PBEsol with spin-orbit coupling gives a single quintuple layer of GaInSe3 in the α-In2Se3 type with Se-Ga-Se-In-Se atomic sheets from the bottom (relaxed from a polar starting structure with the fourfold-coordinated metal at the bottom and the sixfold-coordinated one on top) (remark: not checked against measurements) an Ev(Γ) vs. top-surface vacuum level of -6.039 eV and an E_CBM(Γ) − E_vac (top side) of -5.708 eV.
optB88-vdW//rev-vdW-DF2 gives the reaction O2* → 2 O* on Rh(211) precovered with 1.7 hfac per nm² (1.78 nm² cell, hfac: hexafluoroacetylacetonate) (remark: the same calculation in rev-vdW-DF2 missed its lab check on clean surfaces' barriers; the layer has a lower arrangement that the search missed; the search may have missed a lower arrangement of the layer) an activation energy from the adsorbed reactant of 0.20 eV and a reverse barrier height, Eb,rev, from products at infinite separation on the surface of 2.80 eV.
r2SCAN predicts that an extra W atom in amorphous Ni55W45 (relaxed from the largest voids, mean over sites) (remark: a learned potential made the glass) has a Bader charge of W at its equilibrium site of 0.30 e, a VB(W), relaxed site of 15.1 Å^3, a magnetic moment of W at rest of 0 Bohr magnetons and a distance from W to its nearest neighbor at rest of 2.50 Å.
PBE0-D3(BJ)/SMD//B3LYP-D4 gives Si–O bond cleavage by aqueous H2F3⁻ in the low-k organosilicate cluster model Si(CH3)2(OH)-OSi(OH)3 (explicit solvation by 3 further H2O, 1 mol dm⁻³ etchant, by an associative mechanism) (remark: this method missed its lab check; the change with temperature is unreliable) a log10 of the per-bond transition state theory rate in s⁻¹ at 80 °C in 1 M etchant of 0.5.
DD-PBE0 on HSE06 geometries predicts that Cd_Ge in rutile germania in P4_2/mnm (charge -1, spin 1/2, about D2h symmetry, nucleus: Ge with 6 O at 1.79 to 1.93 Å, 3.48 Å from the atom with the most spin, mean of 4 alike) has a ⁷³Ge NQCC (eQV_zz/h) of 41.4 MHz and a spin density integrated over the atom's Voronoi cell of 0.000 electrons.
PBEsol gives V_Mo in molybdenum disilicide in I4/mmm (remark: the same calculation in r2SCAN missed its lab check on diffusion in compounds; a lower path may exist; uses lower magnetic states in which it wasn't relaxed; may not be converged with the cell's size) an activation enthalpy of diffusion perpendicular to c, ΔHf + ΔHm, at stoichiometry and 300 °C of 7.95 eV and a c-axis diffusion activation energy Q, E_f + Em, stoichiometric composition at 300 °C of 9.65 eV.
HSE06 ΔSCF on r2SCAN+rVV10 geometries gives a C atom (bonded to 3 C and Ru) of intact adsorbed Ru(EtCp)2 on bare Ge(100), with buckled dimers (p(2×2)) (coverage 0.78 per nm²) (remark: not checked against measurements; partly dissociated, with a bond stretched by over 18%; less sure, as electrons probably drifted into a level that the hole pulls down) a core-level C 1s binding-energy shift (relative to C bonded to 3 C and Ru in gaseous Ru(EtCp)2) of 0.05 eV.
HSE06 gives H interstitial in amorphous Al-Sn-Zn-O (Al:Sn:Zn = 1:2:4) (average for 3 sites where 2 Sn and 1 Zn surround the hydroxyl oxygen, Fermi energy at the conduction band edge, chemical potential set by ½H2) (remark: a learned potential made the glass; not checked against measurements) an E^f (q = +1) of -0.40 eV.
r2SCAN gives N-for-O substitution near the SiO2/Si3N4 interface (5.2 Å into the amorphous SiO2 from interface 2, at a site bonded to 2 Si, Fermi level at the VBM of amorphous Si3N4, against N2 molecules and O2 molecules) (remark: one site in one model; not checked against measurements) a defect formation energy E_f for q = +1 of 7.08 eV and a defect formation energy E_f for q = 0 of 5.23 eV.
r2SCAN+rVV10 on rescaled rev-vdW-DF2 geometries predicts that F migration (inward) at ScSi(010) (Sc termination) (axes c < a < b, 1.7 F atoms/nm², from its most stable site up to 2.15 Å deep to that 2.15 to 4.3 Å deep) (remark: not checked against measurements; run without spin, though it may be magnetic; metastable, as a structure with a displaced host atom lies lower; not the effective barrier, as the route passes a lower minimum that would trap the atom) has an energy of the saddle point relative to the starting site, without zero-point energy of 0.03 eV.
rev-vdW-DF2 gives the band of the Si-O stretch of OH bonded to Si (the higher in wavenumber of 2 such; one mode per cell) at the reacting site before the step Zn-O-H* + Hf(NMe2)4 → Zn-O-Hf(NMe2)3* + HNMe2 (earlier: ZnMe2 binds at O-H and loses Me as CH4, then H2O replaces the grafted group's Me with OH, releasing CH4) on (101)-oriented alpha-cristobalite SiO2 with 4.9 Q3 Si-OH surface sites per nm² (cell covering 1.6 square nanometres) an average length of the stretching bonds of 1.623 Å.
r2SCAN predicts that the Sc_Hf-Cu_i complex in monoclinic hafnia in P2_1/c (μ_tot(q = +2) = 0 μB, μ_tot(q = +1) = 1 μB) (remark: this method missed its lab check) has a transition level ε(+/2+) measured from the VBM of 0.57 eV and a transition level ε(+/2+) measured down from the CBM of 4.01 eV.
HSE06 predicts that an O vacancy near the interface of amorphous Al2O3 on cubic bixbyite In2O3(001) (d = 0.0 Å from interface 2 into a-Al2O3, first shell 2 Al / 2 In) (remark: one site in one model; one charge is only metastable; a nearby site is lower; a lower state of another sort isn't counted; includes a wider rearrangement of the stack; not converged with the cell's size; a lower structure may be missing; this method missed its lab check) has a +2/+1 transition level above the VBM of bixbyite In2O3 of 3.08 eV, a transition level below conduction band of bixbyite In2O3 (+2/+1) of -0.48 eV, a Fermi level above the amorphous Al2O3 VBM at which charge states +2 and +1 have equal formation energy of 2.61 eV and a (+2/+1) charge transition level below the CBM of amorphous Al2O3 of 2.82 eV.
detailed balance with unit sticking on optB88-vdW//rev-vdW-DF2 gives the NiCl2 adsorbate on a Ni/Si-terminated NiSi(010) slab (bulk axes b < a < c) (remark: the same calculation in rev-vdW-DF2 missed its lab check on binding energies; some starts fell apart, so it may be short-lived) a lg(k_des/s⁻¹) at T = 200 °C of -21.6, a lg(k_des/s⁻¹) at T = 300 °C of -14.9 and a lg(k_des/s⁻¹) at T = 400 °C of -10.2.
r2SCAN molecular dynamics predicts that the recoil ejection of TiO2 from the surface of initially bare TiN(100), then modified (N replaced by O: 5.6 per nm²) (kick along the outward normal to the group TiO2 as a whole with ligands that it shared with its neighbours, which has 3 Ti-N and 8 O-Ti bonds to the surface and whose Ti lies 0.27 Å below the highest atom, 0.71 nm² cell at 0 K) (remark: not checked against measurements) has an estimated asymptotic outward kinetic energy of TiO2 for an initial recoil energy of 17.42 eV of 1.27 eV, an estimated asymptotic outward kinetic energy of TiO2 for an initial recoil energy of 19.22 eV of 3.90 eV and an estimated asymptotic outward kinetic energy of TiO2 for an initial recoil energy of 23.41 eV of 8.05 eV.
r2SCAN+rVV10 with HSE06 band edges predicts that Ba_Sb in orthorhombic antimony triselenide (at the 4c position, 6 × Se at ⟨d⟩ = 2.95 Å) (remark: this method missed its lab check) has a transition level ε(-/+) measured from the VBM of 0.28 eV and a transition level ε(-/+) measured down from the CBM of 1.14 eV.
r2SCAN+rVV10 on rev-vdW-DF2 geometries predicts that an ordered monolayer of the thiol C11H25NS (R-SH → RS* + ½ H2, R = 11-aminoundecyl) on bare (111)-oriented aluminum surface (surface density 4.84 molecules per nm², 1 in each cell) (remark: not checked against measurements; a thicker slab binds a little more weakly) has a reaction energy per molecule relative to the uncoated surface and gas-phase molecules (negative = favorable) of -2.04 eV.
LAK ΔSCF on r2SCAN geometries gives a Ti atom (bonded to 3 N at 1.99 to 2.08 Å, 2 O at 2.17 to 2.27 Å and 1 Cl at 2.45 Å; bonded to the added Cl; in the electrode's outer plane that the polarization points towards) at interstitial Cl (1.5 Å into the orthorhombic Hf0.5Zr0.5O2 from the electrode's outer plane that the polarization points towards) in a stack of TiN(111)/orthorhombic Hf0.5Zr0.5O2/TiN(111) stack with 5.6 additional O atoms per nm² (remark: atoms' shifts narrowly missed their lab check; one small model of the interface; the oxide has a head-to-head domain wall; includes a wider rearrangement of the stack; atoms move off their sites) a Ti 2p core-level shift relative to the same atom in the defect-free structure of -0.34 eV.
r2SCAN+rVV10//rev-vdW-DF2 predicts that CH2OH adsorbed on Ru(0001) precovered with 1,5-cyclooctadiene at 1.3 molecules per nm² (1.59 nm² cell, cod: 1,5-cyclooctadiene) (remark: the same calculation in rev-vdW-DF2 missed its lab check on clean surfaces) has a formation energy relative to CH4(g), H2O(g) and H2(g) of 0.89 eV.
DD-r2SCAN predicts that the Ca_Y-Si_Y complex in cubic yttria in Ia-3 (lowest-energy structure taken separately for each charge) (remark: not checked against measurements) has a relaxation volume ΔV_rel of the +1 charge state, Fermi energy at the valence band edge of -8.9 Å^3 and a relaxation volume at charge +1, Fermi level at the bottom of the conduction band of -4.2 Å^3.
r2SCAN+rVV10 predicts that a top Zr atom (originally bonded to 6 F) carrying 3 tfac (the surface has 3 F fewer; tfac = trifluoroacetylacetonate) on beta-ZrF4 (100) (simulation cell with a 1.54 nm² cross-section parallel to the surface) (remark: a state may be metastable; crowded by its periodic images) has a QTAIM charge of the Zr atom of 2.92 e, a total Bader charge of the ligands of -1.90 e, a displacement of the Zr atom away from the surface of 0.12 Å, a length of the shortest bond between Zr and a surface atom of 2.10 Å and a number of remaining Zr–surface bonds of 5.
PBEsol on rescaled r2SCAN geometries predicts that interstitial O in WN in Pm-3m (most stable site, O takes a site of N and pushes that atom out, O next to 4 W, host N displaced off the lattice sites, O taken from O2 gas) (remark: not checked against measurements; the lowest interstitial has a host atom off its site, which may take a high barrier to reach; in the undisturbed crystal it would dissolve less, bind to vacancies much more strongly and perhaps move faster) has a solution energy without ZPE correction of -1.92 eV and a ZPE-corrected solution energy (ZPE from r2SCAN) of -1.89 eV.
optB86b-vdW on r2SCAN geometries predicts that Mn migration by the vacancy mechanism in Ni2Si in Pnma (on Ni's site, paired with a vacancy of Ni, axes b < a < c) (remark: the same calculation in r2SCAN missed its lab check) has a Q at fixed vacancy concentration of 1.21 eV.
ωB97M-V/SMD//B3LYP-D4 predicts that the first transition state in the aqueous cleavage of the Si-O bond of Si(OH)2-O in the ring Si(OH)2O(SiH2O)3 (a cluster model of SiO2) by H2F3⁻ (3 further explicit waters, etchant at 1 mol/L, associative path; at this point: Si-F forms and H transfer) has a Wiberg bond order (WBO) of the silicon–oxygen bond to the leaving group of 0.70, a partial charge on the central Si from IAO population analysis of 1.91 e, a charge of the departing O atom in the intrinsic atomic orbital basis of -1.01 e and a Si-F Wiberg bond order (forming bond) of 0.23.
HSE06-D3(BJ)//r2SCAN+rVV10 predicts that the etch step (*Si)(*SiF)2SiF + H(g) → Si-H-Si, with the radical bridging the two atoms whose bond has parted (H• breaking the Si-Si chain bond) on Si(110) surface with each topmost Si atom bonded to one F atom (computational cell spanning 1.25 nm² in the surface plane) (remark: not checked against measurements; its electronic state is in doubt) has an E(product) − E(separated reactants) of -0.25 eV.
LAK ΔSCF on r2SCAN geometries gives a Hf atom (bonded to 5 O at 2.10 to 2.23 Å, 1 F at 2.17 Å and 1 W at 3.74 Å; bonded to the added F; 2.6 Å into the orthorhombic Hf0.5Zr0.5O2 from the electrode's outer plane that the polarization points towards) at F on O's site (2.1 Å into the orthorhombic Hf0.5Zr0.5O2 from the electrode's outer plane that the polarization points towards) in a stack of orthorhombic Hf0.5Zr0.5O2 between W(001) electrodes (remark: atoms' shifts narrowly missed their lab check; one small model of the interface; a final state screened by an electron from the metal, up to 1 eV under the poorly screened one; the oxide's binding energies are probably too high) a Fermi-referenced Hf 4f binding energy of the solid minus the vacuum-referenced value for HfF4 gas of -8.72 eV.
r2SCAN gives vacancy-assisted Au migration in ruthenium monosilicide in Pm-3m (substitutional on the Ru site, paired with a Ru vacancy, chemical potentials limited by the elemental phases or spontaneous vacancy formation, competing compounds neglected) (remark: this method missed its lab check; may not be converged with the cell's size; an upper bound; diffusion in real samples may be far faster) an activation energy for diffusion including vacancy formation in the ruthenium-rich limit of 4.32 eV and an activation energy for diffusion including vacancy formation in the silicon-rich limit of 4.05 eV.
r2SCAN+rVV10//rev-vdW-DF2 gives Hf(HN(CH3)2)(N(CH3)2)Cp(NH) adsorbed on Hf/N-terminated HfN(100) (remark: the same calculation in rev-vdW-DF2 missed its lab check; some starts fell apart, so it may be short-lived) a reaction energy to form it from solid hafnium and gaseous CH4, NH3 and H2 of 5.03 eV.
transition-state theory on ωB97M-V//r2SCAN+rVV10 gives the reaction H2S(g) → SH* + H* (dissociative adsorption; SH goes to the In atom and H to the As atom) at two bonded surface atoms (bare In and bare As) on InAs(110) clean surface (cell cross-section 1.57 nm² parallel to the surface) (remark: r2SCAN+rVV10 missed its lab check on barriers) a decadic logarithm of the rate per available site in 1/s, from the gas phase over the barrier, at 1 Torr and 400 °C of -1.0, a decadic logarithm of the rate per available site in 1/s, from the gas phase over the barrier, at 1 Torr and 550 °C of -0.3, a decadic logarithm of the rate per available site in 1/s, from the gas phase over the barrier, at 1 Torr and 700 °C of 0.2, a log k (base 10, s⁻¹) referenced to the adsorbed state, T = 400 °C of 4.4, a log k (base 10, s⁻¹) referenced to the adsorbed state, T = 550 °C of 6.0 and a log k (base 10, s⁻¹) referenced to the adsorbed state, T = 700 °C of 7.0.
ωB97M-V/SMD//B3LYP-D4 predicts that the aqueous cleavage of the Ge-O bond of Ge(OH)3-OSiH3 (a cluster model of SiGe's oxide) by acid hydrolysis with H3O⁺ (1 further explicit water, etchant at 1 mol/L, associative path) (remark: this method missed its lab check; with so few waters the separated reactants lie too high, so the etchant seems too reactive) has a ΔG(separated reactants → reactant complex) at 25 °C of 24.3 kJ/mol, a free energy of intermediate 1 (adduct) at 25 °C with respect to the separated reactants of 57.8 kJ/mol, a second-intermediate free energy referenced to the free reactants (adduct, 25 °C) of 41.2 kJ/mol, a relative Gibbs energy of TS3 (Ge-O scission and H transfer, 25 °C, separated reactants = 0) of 50.3 kJ/mol and a G(product complex) − G(separated reactants) at 25 °C of 40.6 kJ/mol.
r2SCAN predicts that a Ga atom (bonded to 4 O; to 5 O without the defect; 2.31 Å from the defect) at an O vacancy with one H 3.1 Å away (charge -1; as H on metal; the missing O was bonded to 3 Ga; the metals nearest to the vacant site are Ga at 1.6 Å, Ga at 2.3 Å, Ga at 2.6 Å, Ga at 3.0 Å and Zn at 3.2 Å) in amorphous In-Ga-Zn oxide (In:Ga:Zn = 1:4:1) (remark: such values missed their lab check; a learned potential made the glass; it may ionize in a larger cell; metals trap two of the electrons, and in HSE06 such forms are almost never as stable as charge +1; includes a lasting rearrangement of the glass) has a NQCC C_Q for Ga-71 of 21.9 MHz and a ηQ of 0.44.
LDA gives polar Pca2₁ Hf0.5Zr0.5O2 containing Lu on 6.25% of cation sites together with compensating O-site vacancies on 1.56% of O sites ((111) layer under equibiaxial strain of 0%, one Hf15Zr15Lu2O63 special quasi-random cell, domain-wall-free polarization reversal through the tetragonal phase) (remark: the same calculation in r2SCAN+rVV10 missed its lab check; probably an upper bound; real films switch at far lower fields) an Ec (intrinsic, max. path slope, forward) of 10.1 MV/cm and an intrinsic coercive field for backward switching, from the steepest slope of the energy path of 9.8 MV/cm.